First-principles data

a collision-limit estimate on ωB97M(2)//PBE0-D3(BJ) predicts that the gas-phase reaction WPhF5 → WF5 + Ph (remark: not checked against measurements) has a log10 k$_{∞}$ (s⁻¹), upper bound, 200 °C of -7.8, a log10 k$_{∞}$ (s⁻¹), upper bound, 300 °C of -3.0 and a log10 k$_{∞}$ (s⁻¹), upper bound, 400 °C of 0.3. LAK on r2SCAN geometries predicts that a Zn atom (bonded to 4 O; 2.48 Å from the defect) at an O vacancy (charge +2; the missing O was bonded to 1 Ga and 2 Zn; nearest metals Zn at 1.9 Å, Ga at 2.4 Å, Zn at 2.5 Å, Ga at 2.8 Å and Zn at 3.6 Å) in amorphous mixed oxide of indium, gallium and zinc in the atomic proportions 1:3:6 (remark: such values missed their lab check; a learned potential made the glass) has a ⁶⁷Zn C_Q of -40.9 MHz. CCSD(T)//ωB97X-D3(BJ) gives the gas-phase dissociative ionization e⁻ + RuOF2 → RuOF + F⁺ + 2 e⁻ (remark: not checked against measurements; some of this molecule's thresholds have a large triples correction; a ground state's spin is unsure) a thermochemical threshold at 0 K of 21.52 eV. r2SCAN+rVV10 predicts that the etch step (*N)2SiF2 + HF(g) + HF(g) → (*N)SiF3 + *NH + HF(g) (HF breaking the Si-N back bond, with a second HF as the proton's relay; once the site has reacted with 1 HF) on amorphous Si3N4 with 4.3 F and 4.3 NH per nm² (at the Si that starts bonded to F at 1.58, F at 1.58, N at 1.72 and N at 1.74 Å, whose 1.72 Å bond breaks, 1.16 nm² cell) (remark: one patch of a glass that a learned potential made; one site of one small amorphous model; the surface is metastable, as it has a lower form) has a zero-point vibrational energy (ZPVE) correction to the coadsorption energy of the two unreacted molecules of 0.15 eV. r2SCAN on HSE06 geometries gives a N-for-O substitution ($\mathrm{N_{O}}$) in rocksalt magnesium oxide (charge 0, spin 1/2, about D3d symmetry, nucleus: O with 6 Mg at 2.10 Å, 5.94 Å from the atom with the most spin, mean of 6 alike) a nuclear quadrupole coupling constant of ¹⁷O of -0.06 MHz and an integrated spin magnetization in the atom's Voronoi volume of 0.002 electrons. r2SCAN+rVV10 gives (1-ethyl-1,4-cyclohexadiene)(ethylbenzene)ruthenium adsorbed on a full inhibitor layer of ethanol (bound by EtOH → C2H5O* + ½ H2; 5.7 per nm²) on bare Ru(0001) (1.57 nm² cell) a closest-contact distance r$_{min}$ from adsorbate H to inhibitor H of 2.12 Å, a vertical distance of the precursor's Ru above the undisturbed layer's highest heavy atom of 3.2 Å and a net QTAIM (Bader) charge of the adsorbed species of 0.01 e. B2GP-PLYP-D3(BJ)//ωB97X-D3(BJ) predicts that the gas-phase dissociative electron attachment e⁻ + SiEtCl3 → SiCl3 + C2H5⁻ (remark: not checked against measurements) has a thermochemical threshold at 0 K of 4.14 eV. DFT-r2SCAN gives the S interstitial ($\mathrm{S_{i}}$) in tungsten (W) (space group Im-3m, no. 229) (lowest-energy site, S coordinated by 6 W) a Bader charge on S of -1.34 e and a QTAIM atomic basin volume of S of 12.7 Å3. r2SCAN+rVV10 predicts that W(NtBu)2(NMe2)2 adsorbed on amorphous HfO2 with 6.7 OH per nm² (coverage 0.42 per nm², intact) (remark: one small patch, and a learned potential made the glass; at best metastable, as a reacted form is lower in r2SCAN+rVV10) has a Q$_{Bader}$(adsorbate), net of 0.07 e and a VL shift upon adsorption of -0.38 eV. optB88-vdW//r2SCAN+rVV10 predicts that the reaction IMe → C5H7N2* + H* (by C-H scission, on the surface's metal atoms; IMe = 1,3-dimethylimidazol-2-ylidene) on TiN(100) (clean surface) (cell footprint 1.16 nm²) (remark: r2SCAN+rVV10 missed its lab check on barriers) has a ΔE‡ (from the adsorbed state) of 1.50 eV and a transition-state level, with the zero of energy at the separated reactants of -0.03 eV. HISS predicts that tungsten on the indium site near the interface of a-Al$_{2}$O$_{3}$ on a-In$_{3}$GaZn$_{2}$O$_{8}$ (d$_{int}$ = 2.5 Å (in a-In$_{3}$GaZn$_{2}$O$_{8}$, from interface #1)) (remark: one site in one model; shallow levels aren't counted) has an energetically favored charge state with the Fermi level at the top of the valence band of amorphous In$_{3}$GaZn$_{2}$O$_{8}$ of 3 e and a defect charge state with the Fermi level at the conduction band edge of amorphous In$_{3}$GaZn$_{2}$O$_{8}$ of 2 e. r2SCAN on r2SCAN+rVV10 geometries predicts that the reaction Si-O + HF → Si-F + H-O of one molecule with one Si-O bond in normal-density SiO$_{2}$ continuous random network generated by bond switching (one typical bond, r = 1.63 Å, θ(Si–O–Si) = 130°, nearest neighbors of attacked Si: 4 O, of leaving O: 2 Si) (remark: not checked against measurements; the glass is a bond-switching model) has an insertion energy of the intact molecule from the gas phase to a site beside the bond in the empty glass of -0.36 eV. harmonic transition-state theory on RPBE//rev-vdW-DF2 predicts that the SiH$_{3}$SiH$_{2}$SiH$_{2}$* → SiH$_{2}$SiH$_{2}$* + SiH$_{3}$* step on the Si-terminated PtSi(011) surface, indexed with b < a < c has a log₁₀ of the forward rate constant k$_{f}$ (s⁻¹) at 200 °C of 4.8, a log₁₀ of the forward rate constant k$_{f}$ (s⁻¹) at 300 °C of 6.1, a log₁₀ of the forward rate constant k$_{f}$ (s⁻¹) at 400 °C of 7.0 and a common logarithm of the rate constant of the back reaction in s⁻¹ per site, at 300 °C and unit coverages of -5.2. DFT-r2SCAN predicts that In$_{2}$O$_{3}$:Ga (Ia-3, [Ga] = 4.8×10²⁰ cm⁻³, 1.56% of In sites) (periodic array of neutral dopants, site beside 6 O, at the undoped r2SCAN lattice, site symmetry -3) (remark: not checked against measurements; another form is close in energy, and other methods may prefer it) has an interatomic distance from Ga averaged over its first nearest neighbors (1NN) of 2.049 Å, a Ga displacement from the substitutional site of 0.00 Å, a ⟨d$_{NN}$⟩ of the replaced atom in the pure host of 2.183 Å, a ⟨Δa/a⟩ expected on full cell relaxation of -0.134 %, a fractional lattice constant change divided by dopant number density of -2.80 Å3 and a calculated ΔE$_{g}$ from dopant-induced strain only of 0.023 eV. HISS + transition-state theory with r2SCAN prefactors predicts that hydrogen interstitial defect in a-Ga-Zn-O, Ga/Zn = 1/5 (150-atom cell, configuration 4) (remark: a learned potential made the glass; the activation energy is too high, to judge by measurements) has an activation energy of the defect's diffusivity at charge +1, 100 to 400 °C of 1.06 eV and a log10 of the frequency factor D$_{0}$ for diffusion in cm²/s, charge +1, 100–400 °C of -1.5. rev-vdW-DF2 on r2SCAN+rVV10 geometries gives one HCl molecule in hydrogenated amorphous silicon carbonitride (a-SiCN:H, 39 at.% H, Si$_{36}$N$_{22}$C$_{28}$H$_{54}$ cell) (remark: not checked against measurements; the glass is a bond-switching model; for the intact gas, which may also react with the glass) an energy of solution at the energetically preferred site (w.r.t. the free gas, negative means bound, median of 5 model cells) of -0.48 eV. DFT-r2SCAN predicts that an O atom (bonded to 1 In and 3 Zn; 3.63 Å from the defect) at interstitial H (charge +1; as a hydroxyl; nearest metals Ga at 2.4 Å, Ga at 2.5 Å, In at 2.5 Å, In at 2.6 Å and Zn at 3.3 Å) in glassy InGaZnO$_{4}$ (remark: not checked against measurements; a learned potential made the glass; without the cell's charged background, about 0.2 eV higher per unit of positive charge; with the core hole its sign may differ) has an O 1s binding energy shift in the initial-state approximation, relative to the O mean in the pristine film of -0.01 eV and a change in the atom's initial-state O 1s binding energy on introducing the defect of 0.08 eV. LAK on r2SCAN geometries predicts that an O atom (bonded to 2 In and 1 Zn; 2.61 Å from the defect) at interstitial H (charge +1; as a hydroxyl; nearest metals Zn at 2.5 Å, Zn at 2.5 Å, Zn at 2.5 Å, Ga at 3.2 Å and Ga at 3.2 Å) in amorphous mixed oxide of indium, gallium and zinc in the atomic proportions 1:2:1 (remark: such values missed their lab check; a learned potential made the glass) has a ¹⁷O quadrupole coupling C_Q (eQV_zz/h) of 5.24 MHz. RPBE on rescaled r2SCAN geometries predicts that an isolated [110] nanowire with a diameter of 1.63 nm, made of cobalt disilicide (CoSi$_{2}$) (space group Fm-3m, no. 225) (Co$_{21}$Si$_{42}$ per period, 63 atoms in total) (remark: not checked against measurements) has a formation energy per atom relative to the parent bulk crystal at 0 K of 0.311 eV/atom and a surface excess energy based on nominal area at 0 K of 1.58 J/m². ωB97X-D3(BJ) gives gaseous HfEt(NMe2)⁺ (doublet, rearranged, cation of: (dimethylamido)(ethyl)hafnium) an E$_{ZPE}$ of 3.950 eV. HSE06 on r2SCAN+rVV10 geometries gives defect pyrochlore SrTiO$_{3}$ (stress-free, space group Fd-3m) (remark: not checked against measurements; the defect-pyrochlore cell's phonons weren't tested) a calculated band gap of 0.92 eV. ωB97M-V//ωB97X-D3(BJ) gives dissociative electron attachment to gas-phase Mo(OH)$_{2}$ forming OH⁻ and Mo(OH) (remark: not checked against measurements) a thermochemical threshold at 0 K of 2.56 eV. HSE06-D3(BJ)//r2SCAN+rVV10 predicts that the reaction O-H* + AlMe2Cl → O-AlMeCl* + CH4 (first ligand exchange) on amorphous Ta$_{2}$O$_{5}$ surface bearing 4.7 OH groups per nm² (cell cross-section 1.27 nm² parallel to the surface) (remark: not checked against measurements; one patch of a glass that a learned potential made; other bonds change too) has an E$_{ads}$ before reaction (negative = bound) of -2.37 eV. CCSD(T)//ωB97X-D3(BJ) predicts that the unimolecular gas-phase decomposition of CH$_{2}$(SiH$_{3}$)$_{2}$ to CH$_{2}$SiH$_{3}$ + SiH$_{3}$ (parent molecule: 1,3-disilapropane) (remark: not checked against measurements) has a dissociation energy at 0 K of 3.71 eV. RPBE//r2SCAN+rVV10 predicts that the removal of one surface atom as SiCl2(g) on Si(111) with one H on every top Si atom after H→Cl exchange of 5.2 per nm² (simulation cell with a 1.15 nm² cross-section parallel to the surface) (remark: not checked against measurements; an upper bound) has a ΔE$_{rem}$ (minimum over sites found, any ligands supplied by the surface) of 4.41 eV. PBE0-D3(BJ)//ωB97X-D3(BJ) gives the reactant complex of the gas-phase ligand exchange RuCl4 + SiH3N(CH3)2 → Ru(N(CH3)2)Cl3 + SiH3Cl (singlet) (remark: not checked against measurements; a ground state's spin is unsure) an enthalpy at 298 K with respect to the infinitely separated reactants of -82.7 kJ/mol. r2SCAN+rVV10 predicts that an isolated Cu adatom on Cu(100) with 0.25 ML of Ge substituted into the surface layer (remark: not checked against measurements; the added element's arrangement is assumed) has an E$_{a}$ for hopping along the fast-diffusion direction of 0.636 eV and a surface exchange barrier of 0.341 eV. a collision-limit estimate on CCSD(T)//PBE0-D3(BJ) predicts that the gas-phase reaction PtF4 → PtF3 + F (remark: not checked against measurements; spin-orbit coupling is treated only roughly; the program warned about an electronic state) has a log10 k$_{∞}$ (s⁻¹), upper bound, 200 °C of -9.2, a log10 k$_{∞}$ (s⁻¹), upper bound, 300 °C of -4.5 and a log10 k$_{∞}$ (s⁻¹), upper bound, 400 °C of -1.2. B2GP-PLYP-D3(BJ)//ωB97X-D3(BJ) gives the gas-phase dissociative ionization e⁻ + MoO2Cl(NMe2) → MoOCl(NMe2) + O⁺ + 2 e⁻ (remark: not checked against measurements; a ground state's spin is unsure) a thermochemical threshold at 0 K of 20.54 eV. r2SCAN+rVV10 gives Mg/Si co-substituted wurtzite AlN with cation-site fractions of 16.7% Mg and 16.7% Si ((0001) growth plane, +1% biaxial strain, disorder represented by a single quasi-random Al$_{32}$Mg$_{8}$Si$_{8}$N$_{48}$ supercell) an average Bader charge of Al of 2.50 e, an average Bader charge of Mg of 1.70 e, an average Bader charge of Si of 3.14 e and an average Bader charge of N of -2.47 e. B2GP-PLYP-D3(BJ)//ωB97X-D3(BJ) predicts that the gas-phase dissociation AlMe3(thf) → AlMe3 + THF (thf: tetrahydrofuran) (remark: not checked against measurements) has a dissociation energy at 0 K of 0.99 eV. DLPNO-CCSD(T)/CBS//B3LYP-D4 plus ωB97M-V/SMD solvation predicts that the aq. reaction forming Ta(O)(OH)$_{2}$(NH$_{2}$) plus Ta(O)(OH)$_{3}$ from NH$_{3}$ plus Ta(O)(OH)$_{2}$(OTa(O)(OH)$_{2}$) (in pure water, 1 M undissociated molecules, continuum solvation only) (remark: checked against only a few measurements) has a free-energy change ΔG from reactants to products at 25 °C of 53.0 kJ/mol.